DFT results

With DFT-r2SCAN, we obtain for scheelite-type LuVO4 (I41/a) a magnetization M of 0.00 Bohr magnetons per atom.
With r2SCAN+U, we obtain for YbMg8V3O12 (No. 164) a magnetization M of 0.00 Bohr magnetons per atom.
Calculations on stibnite antimony trisulfide with r2SCAN+rVV10 yield a magnetization M of 0.00 Bohr magnetons per atom.
Calculations on MgIn2Se2I2 (No. 166) with r2SCAN+rVV10 yield a magnetization M of 0.00 Bohr magnetons per atom.
With DFT-r2SCAN, we obtain for Ti5CS4 (No. 166) a magnetization M of 0.00 Bohr magnetons per atom.
With r2SCAN+rVV10, we obtain for WSb2O8 (No. 7) a magnetization M of 0.00 Bohr magnetons per atom.
Calculations on InAl3S6 (No. 141) with DFT-HSE06 yield a magnetization M of 0.00 Bohr magnetons per atom.
Calculations on LiLu2CH3 (P63/mmc) with DFT-r2SCAN yield a magnetization M of 0.00 Bohr magnetons per atom.